Calculated properties

SCAN0 run on Li2TlAsSeS3 [Cm] finished: atomic volume = 23 Å³/atom
DFT (LDA) run on BaYIn2 [P4/mmm], (110) surface, 8.3 Å film finished: DOS near EF (about ±0.2 eV) = 0.693 states/eV per atom
DFT-PBEsol run on silver sulfide (Ag2S) [P2_12_12_1], (001)-oriented surface, 3.5 Å thick film finished: conduction band minimum below the vacuum level = 4.0 eV; vs experiment: Ag2S (P21/c): electron affinity 3.66 eV
TASK run on PbTe2 [Pnnm], (001)-oriented surface, 11.8 Å thick film finished: theoretical energy band gap = 0.5 eV
DFT-r2SCAN run on AlO4Os [P2_1/c] finished: R(589 nm) = 18.20 %, index of refraction at 589 nm = 2.371, k (589 nm) = 0.481, index of refraction at 193 nm = 2.068, k (193 nm) = 0.414
DFT-r2SCAN run on CrPt6Sb [P4/mmm], neutral Cr-on-Sb antisite, 32-atom cell finished: DOS near EF (about ±0.4 eV) = 0.936 states/eV per atom, spin polarization P close to the Fermi level = 44.60 %, net spin magnetization integrated over the cell = 18.04 Bohr magnetons, maximum spin magnetic moment on a single atom = 3.426 Bohr magnetons
DFT-HSE06 run on Bi2Li4Sr [R-3m], (11-20)-oriented surface, 4.8 Å thick film finished: conduction band minimum below the vacuum level = 2.5 eV
DFT-r2SCAN run on CaBiO2I [Cmcm], (110) surface, 5.2 Å film finished: surface formation energy = 0.6 J m-2
N12-SX run on IrSbTe [P2_13], (001)-oriented surface, 6.4 Å thick film finished: conduction band minimum below the vacuum level = 4.0 eV
DFT (LDA) run on AsNiTi2 [P2_1/m], (001)-oriented surface, 13.1 Å thick film (remark: doubtful: it includes the strain energy of another functional's geometry) finished: surface formation energy = 2.0 J m-2
vdW-DF-cx run on beta-nickel pyrophosphate, (110)-oriented surface, 9.9 Å thick film (remark: not the ground state) finished: conduction band minimum below the vacuum level = 5.9 eV
DFT-r2SCAN run on Co2Fe3 [P4/mmm], (110)-oriented surface, 4.0 Å thick film (remark: doubtful) finished: spin polarization P close to the Fermi level = -68.74 %
optB86b-vdW run on F2I2O6Sn [P2_1], neutral I vacancy (site 2 of 2), 44-atom supercell finished: net spin magnetization integrated over the cell = 1 Bohr magnetons, maximum spin magnetic moment on a single atom = 0.353 Bohr magnetons
DFT-r2SCAN run on Si4TiZr [P-1], (010)-oriented surface, 15.1 Å thick film finished: surface formation energy = 1.7 J m-2
DFT-PBEsol run on Br6KNaTe [P312] finished: formation energy from the elements = -1.1 eV per atom
DFT-r2SCAN run on Ca3SbBr3 [Pm-3m], neutral Br vacancy, 28-atom cell finished: theoretical largest eigenvalue gap in the neighborhood of the Fermi level = 1.282 eV, theoretical energy separation between the highest filled and lowest empty states = 0.595 eV
PET-OMat-S+D3(BJ) (machine-learned potential) run on AlInGa6Te6Se2 [Cm] finished: atomic volume = 29 Å³/atom
PBEsol+DMFT run on BaNd2CoO5 [Immm], (100) surface, 3.7 Å film finished: largest long-lived d-shell local moment in the paramagnetic state = 2.860 Bohr magnetons, instantaneous d-shell moment (maximum over sites) = 2.894 Bohr magnetons
TM run on BeTe2Zn [I-42d], (110)-oriented surface, 8.3 Å thick film finished: conduction band minimum below the vacuum level = 3.3 eV
DFT-r2SCAN run on SSe4Sr5 [I4/mmm], (100)-oriented surface, 8.7 Å thick film finished: surface formation energy = 0.8 J m-2
MACE-MPA-0 (machine-learned potential) run on V2MoO6 [P42/mnm] (remark: doubtful: it relaxed to a cell whose proportions differ from the given one's by over 8%) finished: atomic volume = 11 Å³/atom
DFT (LDA) run on Al5As3GaP3 [Pm], neutral As vacancy (site 1 of 3), 24-atom supercell, referenced to the pure elements (remark: doubtful: it includes the strain energy of another functional's geometry) finished: ΔEf = 3.9 eV
HSE06+D3 run on TiSn2S6 [P-31m], sheet, 2 layers finished: theoretical energy band gap = 1.4 eV
DFT-r2SCAN run on AlAs3In2 [Cmc2_1], (110)-oriented surface, 4.1 Å thick film finished: surface formation energy = 0.5 J m-2
MS2 run on HgC4N2H4Br2 [C2/m], (100)-oriented surface, 11.9 Å thick film finished: conduction band minimum below the vacuum level = 3.6 eV
MACE-MPA-0 (machine-learned potential) run on Al2IrLa [R3m] finished: atomic volume = 22 Å³/atom
DFT-HSE06 run on Sr2CrN3 [P-1], (001) surface, 18.1 Å film finished: IP = 3.9 eV
DFT-r2SCAN run on Ni6TiZn [P4/mmm], Fe dopant on a Ni site (site 2 of 2), 1/24 substitution finished: substitution energy E_sub = 0.4 eV
HISS run on lead(II) oxide (PbO) [P2_12_12_1], (001)-oriented surface, 13.0 Å thick film finished: IP = 5.5 eV
HISS run on Sr2SbBr, (001) film, about 10 Å thick ({100} on the underlying cubic axes), with Bi for the outermost Sb finished: theoretical minimum direct energy gap = 1.728 eV
DFT-PBEsol run on eta-carbide-type Cu2OTi4, P dopant on an O site, 1/4 substitution finished: DOS near EF (about ±0.4 eV) = 0.959 states/eV per atom, spin polarization P close to the Fermi level = -2.24 %, net spin magnetization integrated over the cell = 2.815 Bohr magnetons, maximum spin magnetic moment on a single atom = 0.160 Bohr magnetons
vdW-DF3-opt1 run on rock-salt hafnium carbide [Fm-3m] finished: DOS near EF (about ±0.4 eV) = 0.142 states/eV per atom